[r2SCAN meta-GGA] double perovskite Sr2InNbO6 (P21/c), (1 1 2)-oriented surface (remark: perhaps lowered by a distortion): surface energy = 1.26 J/m^2
[r2SCAN meta-GGA] hexagonal ThRhGa (P-62m), (11-20)-oriented surface: surface energy = 1.39 J/m^2
[r2SCAN meta-GGA] tetragonal Zr5AlSn2 (I4/mcm), (3 1 0)-oriented surface: surface energy = 1.75 J/m^2
[r2SCAN+rVV10] orthorhombic LuWN2 (Pnma), (0 1 2)-oriented surface: surface energy = 2.36 J/m^2
[r2SCAN+rVV10] tetragonal Ag2CuSbTe4 (I-42m), (1 0 3)-oriented surface: surface energy = 0.41 J/m^2
[r2SCAN meta-GGA] C15 GdAl2, (3 3 1)-oriented surface: surface energy = 1.39 J/m^2
[r2SCAN+rVV10] monoclinic Ba2VS4 (P21/m), (0 1 0)-oriented surface: surface energy = 0.46 J/m^2
[r2SCAN meta-GGA] orthorhombic ordered Sc0.25Al0.75N (Amm2), (1 2 4)-oriented surface: surface energy = 1.90 J/m^2